lithium niobium sulfide (LiNbS3) (space group R3c) by LDA → direction-averaged hole mass m_h (harmonic mean) 0.722 mₑ
barium lead titanium oxide (BaPbTi2O6) (space group I4mm) by PBE+U (remark: doubtful) → direction-averaged hole mass m_h (harmonic mean) 1.380 mₑ
SrPbHf2Si6O18 (space group P312) by LDA → direction-averaged hole mass m_h (harmonic mean) 2.574 mₑ
ordered Mg0.5Zn0.5Al2Se4 (space group F-43m) by GGA-PBEsol → direction-averaged hole mass m_h (harmonic mean) 0.561 mₑ, Hill shear modulus 31.01 GPa, E_Hill 81.16 GPa, ω_max(Γ) of the simulation cell 375.9 cm^-1, mixing energy relative to ZnAl2Se4 and MgAl2Se4 in the Fd-3m structure 2.624 meV/atom, Poisson's ratio (Voigt–Reuss–Hill average) 0.309
ordered MoS1.5Se0.5 (space group Pm), isolated sheet, 2-layer slab by LDA → direction-averaged hole mass m_h (harmonic mean) 0.897 mₑ
ordered Sn0.5Si0.25Ge0.25O2 (space group Immm) by LDA → direction-averaged hole mass m_h (harmonic mean) 1.606 mₑ
ordered Cd0.25Mg0.25Zn0.5Se (space group P-42m) by r2SCAN+D3(BJ) → direction-averaged hole mass m_h (harmonic mean) 0.340 mₑ
Si3GeAs4O2 (space group P1) by mBJ → direction-averaged hole mass m_h (harmonic mean) 0.642 mₑ
YTaBr5Cl3 (space group P1) by LDA (remark: doubtful) → direction-averaged hole mass m_h (harmonic mean) 1.645 mₑ
ordered W0.5Mo0.5SSe (space group Pm) by PBE+D3(BJ) → direction-averaged hole mass m_h (harmonic mean) 0.826 mₑ
Sn3Se2S4 (space group P-1) by GLLB-SC → direction-averaged hole mass m_h (harmonic mean) 0.896 mₑ
Bi4Sb2Te9 (space group Cm) by r2SCAN+D4 → direction-averaged hole mass m_h (harmonic mean) 0.051 mₑ
magnesium cadmium zinc oxide (MgCd2Zn3O6) (space group P31m) by LDA → direction-averaged hole mass m_h (harmonic mean) 0.368 mₑ, mixing energy relative to CdZnO2 and MgZnO2 in the P3m1 structure -6.527 meV/atom
ZrNCl (space group R-3m), sheet, 1 layer by r2SCAN+rVV10 → direction-averaged hole mass m_h (harmonic mean) 2.287 mₑ
ordered Mg0.5Hg0.5In2S4 (space group F-43m) by GGA-PBEsol → direction-averaged hole mass m_h (harmonic mean) 1.143 mₑ, Hill shear modulus 23.06 GPa, E_Hill 62.41 GPa, ω_max(Γ) of the simulation cell 350.8 cm^-1, mixing energy relative to HgIn2S4 and MgIn2S4 in the I41/amd structure 0.274 meV/atom, Poisson's ratio (Voigt–Reuss–Hill average) 0.353
Y3ScIn4Al4N12 (space group P3m1) by GGA-PBEsol → direction-averaged hole mass m_h (harmonic mean) 0.709 mₑ, Hill shear modulus 97.13 GPa, E_Hill 249.7 GPa, C11 337.9 GPa, C12 142.6 GPa, C13 98.68 GPa
copper silver iodide (CuAg3I4) (space group P-43m) by GGA-PBEsol → direction-averaged hole mass m_h (harmonic mean) 0.383 mₑ, Hill shear modulus 8.08 GPa, E_Hill 22.61 GPa, ω_max(Γ) of the simulation cell 139.4 cm^-1, mixing energy relative to CuI and AgI in the F-43m structure 4.901 meV/atom
Li4TaBiNbVO12 (space group R3) by GGA-PBEsol → direction-averaged hole mass m_h (harmonic mean) 2.040 mₑ, Hill shear modulus 63.48 GPa, E_Hill 160.1 GPa, C11 195.8 GPa, C12 59.33 GPa, C13 66.94 GPa
ordered Mg0.25Cd0.75S0.375Se0.625 (space group Cm) by LDA → direction-averaged hole mass m_h (harmonic mean) 0.353 mₑ
In3Al4PAs6 (space group Cm) by GGA-PBE → direction-averaged hole mass m_h (harmonic mean) 0.144 mₑ
CdGeCl6, isolated sheet by r²SCAN (remark: doubtful) → direction-averaged hole mass m_h (harmonic mean) 2.444 mₑ
ordered LiZnAs0.75P0.25 (space group P-43m) by GGA-PBE → direction-averaged hole mass m_h (harmonic mean) 0.136 mₑ, Hill shear modulus 42.73 GPa, E_Hill 102.4 GPa, ω_max(Γ) of the simulation cell 367.4 cm^-1, mixing energy relative to LiZnP and LiZnAs in the F-43m structure 3.849 meV/atom, Poisson's ratio (Voigt–Reuss–Hill average) 0.198
copper aluminum oxide (CuAl5O8) (space group Pmna) by PBE+U (remark: doubtful) → direction-averaged hole mass m_h (harmonic mean) 2.800 mₑ
Ga2AlAs2Sb (space group Pmn21) by GGA-PBEsol → direction-averaged hole mass m_h (harmonic mean) 0.095 mₑ, Hill shear modulus 37.30 GPa, E_Hill 93.23 GPa, Poisson's ratio (Voigt–Reuss–Hill average) 0.250, Vickers hardness (empirical model) 5.632 GPa
ordered InAl0.5Ga0.5O3 (space group R3) by revPBE+D3(BJ) → direction-averaged hole mass m_h (harmonic mean) 1.741 mₑ, mixing energy relative to InAlO3 and InGaO3 in the R3c structure 5.579 meV/atom
rock-salt NaH by r²SCAN → direction-averaged hole mass m_h (harmonic mean) 1.539 mₑ
Li9PN2 (space group R-3m) by WC → direction-averaged hole mass m_h (harmonic mean) 1.122 mₑ
Pb3Cd3SeS2Te3 (space group Cm) by GGA-PBE (remark: doubtful: the gap is so narrow that the bands may be inverted) → direction-averaged hole mass m_h (harmonic mean) 0.467 mₑ
indium aluminum sulfide (InAlS3) (space group R32) by GGA-PBEsol → direction-averaged hole mass m_h (harmonic mean) 0.647 mₑ, Hill shear modulus 36.52 GPa, E_Hill 96.75 GPa, C11 150.9 GPa, C12 77.41 GPa, C13 57.30 GPa
Ge3Hf3N8 (space group C2) by LDA → direction-averaged hole mass m_h (harmonic mean) 0.858 mₑ
NaLaOSe (space group R3m) by GGA-PBE (remark: doubtful) → direction-averaged hole mass m_h (harmonic mean) 0.725 mₑ
ordered Sn0.5Ge0.5Se0.5Te0.5 (space group Pmc21) by rev-vdW-DF2 → direction-averaged hole mass m_h (harmonic mean) 0.269 mₑ